ZnCd3S4 (P-43m), neutral Zn vacancy, 32-atom cell, from the pure elements by LDA (remark: doubtful: it includes the strain energy of another functional's geometry) -> defect formation energy 4.4 eV
(001) wolframite-type MgWO4 surface (P2/c), film 5.0 angstroms in thickness by PBE -> EA 3.4 eV
ZnSnBi2 (R3m), (11-20) surface, 4.6 Å film by PBEsol -> surface energy 0.4 J/m^2
(001) tetragonal Ti2Ag surface (I4/mmm), film 17.9 angstroms in thickness by PET-MAD-S 1.6 (machine-learned potential) -> surface energy 3.1 J/m^2
trigonal BaSr2Zr3O9 (P-3m1) by AM05 -> computed E_gap 3.2 eV
orthorhombic ordered Sn0.3125Ge0.6875 (Pmm2), neutral V_{Ge} center (site 4 of 7), supercell size: 32 atoms, chemical potential limit: Sn-rich by PBEsol -> defect formation energy 1.5 eV
monoclinic Sn2GeCSi4O16 (C2) by PBE -> average distance d_avg from Ge to the 4 nearest atoms 1.750 Å, average distance d_avg from C to the 4 nearest atoms 1.398 Å
Nb4VS8 (P63/mmc), neutral S interstitial, 26-atom cell, from the pure elements by PBEsol -> defect formation energy 2.4 eV
MgTiO3, N_{O} center in a sheet, substituted fraction x = 1/18 by WC (remark: doubtful) -> VBM depth below vacuum 4.5 eV
zinc-blende CuCl (F-43m) by LDA -> B0 71 GPa [measured: bulk modulus 39.3 GPa (sphalerite)]
(100) anatase HfO2 surface, film 8.0 angstroms in thickness by r2SCAN -> VBM depth below vacuum 7.0 eV
cubic Hf3ScN4 (Pm-3m) by r2SCAN -> E_f -2.0 eV atom⁻¹
(100) tetragonal ZrSiSe surface (P4/nmm), film 9.0 angstroms in thickness by r2SCAN -> average nearest-neighbor distance 2.650 Å, distance between the top and bottom atomic planes of the slab 7.538 Å, shortest interatomic contact 2.475 Å
P-AuBr, nanosheet, number of layers: 1 by PBE+D3(BJ) -> average nearest-neighbor distance 2.505 Å, z_max − z_min of the atomic positions 4.093 Å, cell parameter a 5.777 Å, cell parameter along the b axis 5.942 Å
ZrSiO4, (001) film, about 8 Å thick by HSE06@PBE -> computed E_gap 6.2 eV
(10-10) hexagonal ZrN surface (P63/mmc), film 11.0 angstroms in thickness by r2SCAN -> E_vac − EF 3.6 eV [measured: ZrN (Fm-3m): work function 3.9 eV]
Al4AsPSb2 (Pm) by rSCAN -> directional harmonic mean hole mass ⟨1/mh*⟩⁻¹ 0.332 m_0
(010) orthorhombic Ge2N2O surface (Cmc21), film 5.8 angstroms in thickness by PBE+D3 -> VBM depth below vacuum 6.3 eV
(001) orthorhombic Ta2NbGe4Si2 surface (C222), film 6.7 angstroms in thickness by PBE -> surface energy 1.8 J/m^2
(001) rutile GeO2 surface (P42/mnm), film 4.4 angstroms in thickness by rSCAN (remark: doubtful: it includes the strain energy of another functional's geometry) -> surface energy 2.7 J/m^2
InGaSeTe, nanosheet by HSE06@PBE -> computed largest energy gap near the Fermi level 1.164 eV, computed energy gap between occupied and unoccupied states 1.164 eV
(110) B2 PdAl surface, film 4.4 angstroms in thickness by LDA (VWN) -> mean density of states in a window of roughly ±0.2 eV centred on EF 0.497 states/eV per atom
B20 MnSi (P213), (001) surface, 6.7 Å film by BLYP -> magnetic moment per atom 0.8 Bohr magnetons per atom
Cs2TeI6 (Fm-3m), Sb substituting for Te, 1 in 4 by r2SCAN -> cell parameter a 11.87 Å, mean dopant-site bond length (CN = 6) 2.949 Å, relative variation of the volume per atom -0.581 %
monoclinic AuCu2Sn3 (C2/m) by PBEsol -> lowest q = 0 optical phonon frequency ν_opt (minus sign if imaginary) 33.16 cm-1
monoclinic AgCuAl2 (P2/m), Ge_{Al} center (next to 2 Ag, 6 Al and 4 Cu), 12.5% Ge-doped, at a (001) biaxial strain of +2.4% (ordered structure's axes) by PBE -> mean density of states in a window of roughly ±0.4 eV centred on EF 0.346 states/eV per atom
Cd2ZnS2Se (Imm2), (100) surface, 6.1 Å film by PBEsol -> computed E_gap 1.8 eV
TiMoN2 (P-6m2), (11-20) surface, 5.7 Å film by PBEsol -> mean density of states in a window of roughly ±0.2 eV centred on EF 0.874 states/eV per atom
(001) monoclinic InGaAlN3 surface (P21), film 4.9 angstroms in thickness by PBE+D3 (remark: doubtful: it includes the strain energy of another functional's geometry) -> surface energy 2.3 J/m^2
1T-SnSe2 (P-3m1), sheet, 1 layer by PBE+D3(BJ) -> E_f -0.3 eV atom⁻¹
low cristobalite (SiO2), (001) face, film 15.8 angstroms in thickness by HSE06@PBE -> VBM depth below vacuum 9.5 eV [measured: SiO2 (amorphous): ionisation energy 9.4 eV]
4H-SiC, neutral V_{C} center (site 2 of 2), 72-site supercell by HSE06 -> computed largest energy gap near the Fermi level 2.089 eV, computed energy gap between occupied and unoccupied states 0.000 eV [measured: undoped SiC (4H, P63mc): band gap 3.3 eV]